crystal & case & functional & remark & net Pt growth per cycle (100 °C) [atoms/nm²] & net Pt growth per cycle (200 °C) [atoms/nm²] \\
\hline
plasma-free ALD of Pt onto Pt(111) from (η5-C5H5)Pt(CH3)3 and N$_2$O, dosed in that order & doses: 10 Pa for 2 s then 100 Pa for 10 s, with 5 s purges & a mean-field microkinetic model on rev-vdW-DF2 (worse than guessing on published processes) & this model missed its lab check; the precursor already loosens a ligand as it lands; the model has no sink for the precursor's carbon, so any that stays limits growth; no growth of Pt, with solid C favoured; that may be false, as this functional puts deposition too far uphill & 0.00 & 0.042 \\